formula; case; functional; remark; B 1s BE (vs. E_vac of the adsorbate-free surface, one-point calibration to experiment) [eV]
clean Si(100)-p(2×2) with buckled dimers; "B atom (in BF2; bonded to 2 F, and to Si of the surface) of reacted BF3 (split into BF2 (on Si) and F (on Si)), adsorbed at an areal density of 0.85/nm²"; HSE06 ΔSCF on r²SCAN+rVV10 geometries; "its lab check passed, but had no case like this; other products may be lower; less sure, as electrons probably drifted into a level that the hole pulls down"; 197.43